- intermediate in the aqueous cleavage of the Si-C bond of Si(OH)3-CH3 (a cluster model of a low-k organosilicate) by F⁻, 1 further explicit water, etchant at 1 mol/L, associative path; at this point: adduct: ωB97M-V/SMD//B3LYP-D4 Wiberg bond index of the Si–C bond to the leaving group 0.74, partial charge on the central Si from IAO population analysis 1.82 e, IAO charge q(C) of the leaving atom -0.93 e, WBI(Si–F, new bond) 0.42
- the first transition state in the aqueous cleavage of the Si-C bond of Si(OH)3-C6H5 (a cluster model of a low-k film, as made or after a plasma) by HF2⁻, 3 further explicit waters, etchant at 1 mol/L, associative path; at this point: Si-F forms: ωB97M-V/SMD//B3LYP-D4 Wiberg bond index of the Si–C bond to the leaving group 0.74, partial charge on the central Si from IAO population analysis 1.81 e, IAO charge q(C) of the leaving atom -0.43 e, Wiberg index of the developing Si···F bond 0.19